Q: What does PBEsol on r2SCAN geometries give for a Mg-for-Ti substitution (Mg_Ti) in orthorhombic Si2Ti in Cmcm, No. 63 (remark: not checked against measurements)?
A: The Mg impurity formation energy, referenced to bulk Mg and bulk Ti is 3.04 eV.

Q: What does r²SCAN give for a defect pair of a C-for-P substitution and a P-site vacancy (C_P–V_P) in cubic InP in F-43m, No. 216 (charge 0, C1 symmetry, local vibrational mode: the 2nd highest of 3)?
A: The Δω_harm (¹²C→¹³C at defect C) is -19.8 1/cm.